Computed values

Si/C co-substituted B1-Al$_{0.67}$Sc$_{0.33}$N (Si on 8.33% of cation sites, C on 8.33% of anion sites), no applied stress, one SQS realization with cell contents Al$_{28}$Sc$_{16}$Si$_{4}$C$_{4}$N$_{44}$ | HSE06 on r²SCAN+rVV10 geometries (remark: not checked against measurements) | valence-band maximum relative to that of the wurtzite phase, aligned at the anions 0.29 eV | conduction band minimum relative to that of the wurtzite phase, anion-aligned -0.60 eV
B1-phase ZnO with Li occupying 25% and Al occupying 25% of cation sites, no applied stress, one SQS realization with cell contents Zn$_{24}$Li$_{12}$Al$_{12}$O$_{48}$ | HSE06 on r²SCAN+rVV10 geometries (remark: not checked against measurements) | valence-band maximum relative to that of the wurtzite phase, aligned at the anions -0.47 eV | conduction band minimum relative to that of the wurtzite phase, anion-aligned 0.91 eV
lithium and gallium co-doped zinc blende ZnO, 25 at.% Li and 25 at.% Ga on the cation sublattice, no applied stress, one SQS realization with cell contents Zn$_{24}$Li$_{12}$Ga$_{12}$O$_{48}$ | HSE06 on r²SCAN+rVV10 geometries (remark: not checked against measurements) | valence-band maximum relative to that of the wurtzite phase, aligned at the anions -0.17 eV | conduction band minimum relative to that of the wurtzite phase, anion-aligned -0.01 eV